Calculated properties

formula	space group	system	theory	remark	result
V2AlC MAX phase	P63/mmc	+1.5% uniaxial strain along [1-100]	PET-MAD-S 1.6 (machine-learned potential)	-	strain energy 2.278 meV per atom; stress along the uniaxial loading direction (positive for tension) 4.105 GPa
Cs<sub>2</sub>MoO<sub>2</sub>S<sub>2</sub>	C2/c, #15	ε<sub>biax</sub> = -3.6% in the (001) plane, all other strains zero	r2SCAN	-	strain energy 11.15 meV per atom; average of the two in-plane principal stresses (tension taken as positive) -1.910 GPa
Mg<sub>2</sub>SeTe	R-3m, #166	ε_[1-100] = +1%, uniaxial	PBEsol	-	strain energy 0.623 meV per atom; stress along the uniaxial loading direction (positive for tension) 0.887 GPa
Nb<sub>3</sub>CuAu<sub>2</sub>Zn<sub>6</sub>	Cmmm, #65	ε_[010] = -3.6%, uniaxial	CHGNet 0.3.0 (machine-learned potential)	-	strain energy 1.749 meV per atom; stress along the uniaxial loading direction (positive for tension) -0.878 GPa
GaS	R-3m, #166	ε_[11-20] = -1%, uniaxial	rev-vdW-DF2	-	strain energy 0.696 meV per atom; stress along the uniaxial loading direction (positive for tension) -0.993 GPa
In<sub>3</sub>Al<sub>3</sub>NP<sub>5</sub>	P3m1, #156	ε_[1-100] = +0.5%, uniaxial	r2SCAN+D4	-	strain energy 0.163 meV per atom; stress along the uniaxial loading direction (positive for tension) 0.539 GPa
wurtzite ZnS	P63mc	-4.5% uniaxial strain along [1-100]	WC	-	strain energy 11.62 meV per atom; stress along the uniaxial loading direction (positive for tension) -4.101 GPa
AgAlO2	P63/mmc	+3% uniaxial strain along [0001], other dimensions held	PET-OMAD-S (machine-learned potential)	-	strain energy 13.34 meV per atom; stress along the uniaxial loading direction (positive for tension) 12.43 GPa
In<sub>3</sub>Al<sub>2</sub>As<sub>3</sub>Sb<sub>2</sub>	R3m, #160	ε<sub>biax</sub> = +3% in the (10-10) plane	HSE12s+SOC	-	strain energy 17.86 meV per atom; average of the two in-plane principal stresses (tension taken as positive) 3.231 GPa
Ga2Al3N5	I4/mmm	+1.2% shear strain between [110] and [001]	r2SCAN	-	strain energy 1.140 meV per atom; shear stress 3.440 GPa
FrKI<sub>2</sub>	R-3m, #166	ε<sub>biax</sub> = -3% in the (0001) plane	PBEsol	-	strain energy 3.403 meV per atom; average of the two in-plane principal stresses (tension taken as positive) -0.370 GPa
CdZn<sub>3</sub>Te<sub>4</sub>	P-4m2, #115	ε<sub>biax</sub> = -1.6% in the (001) plane	SevenNet-0 (machine-learned potential)	-	strain energy 2.069 meV per atom; average of the two in-plane principal stresses (tension taken as positive) -0.672 GPa
GaBP2	P3m1	+1.6% biaxial strain in the (10-10) plane	PET-OMAD-S (machine-learned potential)	-	strain energy 5.922 meV per atom; average of the two in-plane principal stresses (tension taken as positive) 3.719 GPa
Cu	Fm-3m, #225	under +5.4% shear between [001] and [110]	HSEsol	doubtful	strain energy 6.193 meV per atom
BeCdO2	I-42d	+1% uniaxial strain along [100]	PBEsol	-	strain energy 0.423 meV per atom; stress along the uniaxial loading direction (positive for tension) 1.349 GPa
Al<sub>4</sub>As<sub>3</sub>Sb	Pmm2, #25	ε<sub>biax</sub> = -0.5% in the (001) plane	r2SCAN+rVV10	-	strain energy 0.439 meV per atom; average of the two in-plane principal stresses (tension taken as positive) -0.558 GPa
PH<sub>4</sub>Br	P4/nmm, #129	under +1.5% shear between [100] and [001]	r2SCAN+D3(BJ)	-	strain energy 0.135 meV per atom; shear stress 0.227 GPa
Ca<sub>3</sub>SnSe<sub>4</sub>	P4/mmm, #123	ε<sub>biax</sub> = -0.8% in the (001) plane	r2SCAN	-	strain energy 1.463 meV per atom; average of the two in-plane principal stresses (tension taken as positive) -1.127 GPa
BaSrSeSO<sub>8</sub>	P3m1, #156	ε<sub>biax</sub> = +1% in the (10-10) plane, all other strains zero	PET-OMAD-S (machine-learned potential)	-	strain energy 0.445 meV per atom; average of the two in-plane principal stresses (tension taken as positive) 0.897 GPa
half-Heusler TaRuSb	-	uniaxially strained by +3.6% along [001], zero transverse strain	PET-OMAD-S (machine-learned potential)	-	strain energy 19.82 meV per atom; stress along the uniaxial loading direction (positive for tension) 8.741 GPa
zinc-blende CdS	F-43m	+6.75% shear strain between [001] and [110]	PBEsol	-	strain energy 9.235 meV per atom; shear stress 1.780 GPa
Tl<sub>3</sub>VO<sub>4</sub>	Imm2, #44	ε_[100] = -0.75%, uniaxial	MACE-MPA-0 (machine-learned potential)	-	strain energy 0.153 meV per atom; stress along the uniaxial loading direction (positive for tension) -0.297 GPa
K<sub>2</sub>HOCl	P2<sub>1</sub>/m, #11	uniaxially strained by +2% along [001], zero transverse strain	PBEsol+D3	-	strain energy 1.081 meV per atom; stress along the uniaxial loading direction (positive for tension) 0.854 GPa
Lu<sub>2</sub>Ti<sub>2</sub>O<sub>7</sub>	C2/m, #12	ε_[001] = -3%, uniaxial	r2SCAN	-	strain energy 5.062 meV per atom; stress along the uniaxial loading direction (positive for tension) -3.723 GPa
BaSe3	P-421m	+1.2% uniaxial strain along [100]	PET-MAD-S 1.6 (machine-learned potential)	-	strain energy 0.469 meV per atom; stress along the uniaxial loading direction (positive for tension) 0.413 GPa
Ga3AlP2As2	Fmm2	+5.4% shear strain between [010] and [001]	GFN1-xTB (tight binding)	-	strain energy 8.664 meV per atom; shear stress 2.317 GPa
GaBAs<sub>2</sub>	R3m, #160	ε<sub>biax</sub> = -0.5% in the (10-10) plane	mBEEF	-	strain energy 1.561 meV per atom; average of the two in-plane principal stresses (tension taken as positive) -1.087 GPa
Mg2AgZn2Hg	C2/m	+0.75% biaxial strain in the (001) plane	BEEF-vdW	doubtful	strain energy 0.769 meV per atom
InAl<sub>3</sub>SbAs<sub>3</sub>	P3m1, #156	ε<sub>biax</sub> = +3% in the (10-10) plane, all other strains zero	r2SCAN	-	strain energy 21.47 meV per atom; average of the two in-plane principal stresses (tension taken as positive) 4.163 GPa
wurtzite-derived Mg2SbN3	Cmc21	-0.8% uniaxial strain along [001]	r2SCAN	-	strain energy 0.453 meV per atom; stress along the uniaxial loading direction (positive for tension) -1.215 GPa
CaSiTeO<sub>6</sub>	P-6c2, #188	uniaxially strained by +4.5% along [0001], zero transverse strain	r2SCAN	-	strain energy 11.57 meV per atom; stress along the uniaxial loading direction (positive for tension) 6.629 GPa
Pb5S2Se2Te	R3m	-1% uniaxial strain along [0001]	MACE-MPA-0 (machine-learned potential)	-	strain energy 0.353 meV per atom; stress along the uniaxial loading direction (positive for tension) -0.373 GPa